tetragonal CaPtN (P4₂/mmc) was studied in SevenNet-l3i5 (machine-learned potential), where its shear modulus (Hill average) equals 40.39 GPa, its Young's modulus (Hill average) equals 105.9 GPa, its elastic constant C11 equals 277.3 GPa, its elastic constant C12 equals 69.76 GPa, its elastic constant C13 equals 50.80 GPa and its elastic constant C33 equals 85.55 GPa.
orthorhombic Sr₃Cu₂O₅ (Immm) was studied in MACE-MPA-0 (machine-learned potential), where its shear modulus (Hill average) equals 57.18 GPa, its Young's modulus (Hill average) equals 144.6 GPa, its Poisson's ratio (Hill average) equals 0.265, its longitudinal speed of sound in a polycrystal equals 5.741 km/s, its transverse speed of sound in a polycrystal equals 3.248 km/s and its elastic Debye temperature equals 442.1 K.
LiAgCrO4 (I-4) (on the lattice of LiAgMoO4) was studied in MACE-MPA-0 (machine-learned potential), where its shear modulus (Hill average) equals 11.37 GPa, its Young's modulus (Hill average) equals 29.06 GPa, its elastic constant C11 equals 30.35 GPa, its elastic constant C12 equals 11.73 GPa, its elastic constant C13 equals 19.17 GPa and its elastic constant C33 equals 42.67 GPa.
Within PET-OMat-S (machine-learned potential), LiLaPd (P-62m) is found to have a shear modulus (Hill average) of 19.02 GPa, a Young's modulus (Hill average) of 50.38 GPa, an elastic constant C11 of 65.11 GPa, an elastic constant C12 of 32.03 GPa, an elastic constant C13 of 39.83 GPa and an elastic constant C33 of 83.96 GPa.
Within PET-OMat-S (machine-learned potential), rhombohedral Pb₄SnS₂Se₃ (R-3m) is found to have a shear modulus (Hill average) of 23.89 GPa, a Young's modulus (Hill average) of 61.43 GPa, an elastic constant C11 of 78.08 GPa, an elastic constant C12 of 26.43 GPa, an elastic constant C13 of 38.65 GPa and an elastic constant C33 of 66.11 GPa.
hexagonal RbPbBi (P6₃mc) was studied in DFT-r2SCAN, where its shear modulus (Hill average) equals 10.44 GPa, its Young's modulus (Hill average) equals 26.46 GPa, its elastic constant C11 equals 34.17 GPa, its elastic constant C12 equals 14.43 GPa and its elastic constant C13 equals 12.22 GPa.
cubic ordered W₀.₀₆₂₅Mo₀.₉₃₇₅ (Pm-3m) was studied in PET-OMAD-S (machine-learned potential), where its shear modulus (Hill average) equals 94.27 GPa, its Young's modulus (Hill average) equals 252.4 GPa, its elastic constant C11 equals 426.9 GPa, its elastic constant C12 equals 178.2 GPa, its elastic constant C44 equals 78.23 GPa and its Poisson's ratio (Hill average) equals 0.339.
Experiment gives MgCr2O4 (Fd-3m) an ordered moment of 2.63 μB (for Cr, 4.2 K). magnesiochromite (MgCr₂O₄) was studied in DFT-PBEsol (remark: not the ground state), where its shear modulus (Hill average) equals 72.32 GPa, its Young's modulus (Hill average) equals 192.2 GPa, its elastic constant C11 equals 250.6 GPa, its elastic constant C12 equals 155.9 GPa, its elastic constant C44 equals 96.07 GPa and its largest spin moment on one atom equals 2.835 μB.
Co2Ag2Cu (I4mm) was studied in PET-OMat-S (machine-learned potential), where its shear modulus (Hill average) equals 35.94 GPa, its Young's modulus (Hill average) equals 97.97 GPa, its elastic constant C11 equals 167.5 GPa, its elastic constant C12 equals 72.98 GPa, its elastic constant C13 equals 113.9 GPa and its elastic constant C33 equals 138.1 GPa.
Within MACE-MPA-0 (machine-learned potential), cubic SrCu₇O₁₂ (Im-3) is found to have a shear modulus (Hill average) of 54.34 GPa, a Young's modulus (Hill average) of 145.8 GPa, an elastic constant C11 of 223.8 GPa, an elastic constant C12 of 117.7 GPa, an elastic constant C44 of 55.23 GPa and a Poisson's ratio (Hill average) of 0.341.
orthorhombic ordered In₀.₆Al₀.₄P₀.₄As₀.₆ (Imm2) was studied in PET-MAD-S 1.6+D3(BJ) (machine-learned potential), where its shear modulus (Hill average) equals 32.95 GPa, its Young's modulus (Hill average) equals 84.79 GPa, its Poisson's ratio (Hill average) equals 0.287, its Vickers hardness (empirical estimate) equals 4.975 GPa, its longitudinal speed of sound in a polycrystal equals 4.889 km/s and its transverse speed of sound in a polycrystal equals 2.674 km/s.
monoclinic NbMo₂Pt₂Al₆ (Cm) was studied in PET-OMat-S (machine-learned potential), where its shear modulus (Hill average) equals 52.47 GPa, its Young's modulus (Hill average) equals 141.0 GPa, its Poisson's ratio (Hill average) equals 0.344, its longitudinal speed of sound in a polycrystal equals 5.224 km/s, its transverse speed of sound in a polycrystal equals 2.549 km/s and its elastic Debye temperature equals 340.9 K.
Within PET-OMAD-S (machine-learned potential), rhombohedral Au₃Cu₂ (R-3m) (in the Pd₃Cu₂ lattice) is found to have a shear modulus (Hill average) of 55.81 GPa, a Young's modulus (Hill average) of 157.4 GPa, an elastic constant C11 of 419.7 GPa, an elastic constant C12 of 277.8 GPa, an elastic constant C13 of 217.5 GPa and an elastic constant C33 of 381.8 GPa.
monoclinic ordered Al₂.₅Ga₁.₅N₃Sb (Cm) was studied in PET-OMAD-S (machine-learned potential), where its shear modulus (Hill average) equals 56.93 GPa, its Young's modulus (Hill average) equals 146.1 GPa, its Poisson's ratio (Hill average) equals 0.283, its longitudinal speed of sound in a polycrystal equals 6.190 km/s, its transverse speed of sound in a polycrystal equals 3.406 km/s and its elastic Debye temperature equals 466.7 K.
Within PET-OMat-S (machine-learned potential), orthorhombic CoMoIrRh (Pmmm) is found to have a shear modulus (Hill average) of 143.0 GPa, a Young's modulus (Hill average) of 361.5 GPa, a Poisson's ratio (Hill average) of 0.264, a longitudinal speed of sound in a polycrystal of 5.699 km/s, a transverse speed of sound in a polycrystal of 3.227 km/s and an elastic Debye temperature of 447.5 K.
HfZrPtS6 (Cm) (on the lattice of HfZrPtSe6) was studied in rVV10, where its shear modulus (Hill average) equals 12.06 GPa, its Young's modulus (Hill average) equals 28.09 GPa and its Poisson's ratio (Hill average) equals 0.164.
rhombohedral InGa₃Al₃Sb₇ (R3m) was studied in DFT-PBEsol, where its shear modulus (Hill average) equals 27.88 GPa, its Young's modulus (Hill average) equals 70.67 GPa, its elastic constant C11 equals 91.82 GPa, its elastic constant C12 equals 32.20 GPa, its elastic constant C13 equals 27.13 GPa and its elastic constant C33 equals 99.69 GPa.
Within PET-OMat-S (machine-learned potential), rhombohedral Mo₅Al₂C₃ (R-3m) is found to have a shear modulus (Hill average) of 102.3 GPa, a Young's modulus (Hill average) of 261.7 GPa, an elastic constant C11 of 312.0 GPa, an elastic constant C12 of 101.0 GPa, an elastic constant C13 of 157.3 GPa and an elastic constant C33 of 336.3 GPa.
orthorhombic ordered Cd₀.₈Zn₀.₂S₀.₈Te₀.₂ (Imm2) was studied in PET-OMAD-S (machine-learned potential), where its shear modulus (Hill average) equals 11.69 GPa, its Young's modulus (Hill average) equals 32.84 GPa, its Poisson's ratio (Hill average) equals 0.405, its longitudinal speed of sound in a polycrystal equals 3.792 km/s, its transverse speed of sound in a polycrystal equals 1.518 km/s and its elastic Debye temperature equals 174.5 K.
cubic Lu₄P₃Bi (Pm-3m) was studied in DFT-PBEsol, where its shear modulus (Hill average) equals 58.40 GPa, its Young's modulus (Hill average) equals 142.7 GPa, its elastic constant C11 equals 214.4 GPa, its elastic constant C12 equals 20.87 GPa, its elastic constant C44 equals 41.13 GPa and its Poisson's ratio (Hill average) equals 0.222.
Ti2Mn2Pd2AlGe (P-4m2) was studied in PET-OMat-S (machine-learned potential), where its shear modulus (Hill average) equals 55.38 GPa, its Young's modulus (Hill average) equals 148.7 GPa, its elastic constant C11 equals 245.5 GPa, its elastic constant C12 equals 92.76 GPa, its elastic constant C13 equals 134.5 GPa and its elastic constant C33 equals 200.5 GPa.
Sr2UZnO6 (Fm-3m) was studied in PET-OMat-S (machine-learned potential), where its shear modulus (Hill average) equals 42.62 GPa, its Young's modulus (Hill average) equals 113.8 GPa, its elastic constant C11 equals 172.2 GPa, its elastic constant C12 equals 86.19 GPa, its elastic constant C44 equals 42.34 GPa and its Poisson's ratio (Hill average) equals 0.335.
orthorhombic Ti₂Ni₃ (Cmcm) was studied in MEAM (force field) (remark: doubtful: it relaxed to a cell whose proportions differ from the given one's by over 8%), where its shear modulus (Hill average) equals 49.85 GPa, its Young's modulus (Hill average) equals 133.3 GPa, its Poisson's ratio (Hill average) equals 0.337, its longitudinal speed of sound in a polycrystal equals 5.416 km/s, its transverse speed of sound in a polycrystal equals 2.686 km/s and its elastic Debye temperature equals 381.1 K.
Zr2Cr2AlC3 (P63/mmc) was studied in MACE-MPA-0 (machine-learned potential), where its shear modulus (Hill average) equals 108.7 GPa, its Young's modulus (Hill average) equals 270.6 GPa, its elastic constant C11 equals 342.0 GPa, its elastic constant C12 equals 113.8 GPa, its elastic constant C13 equals 122.4 GPa and its elastic constant C33 equals 220.3 GPa.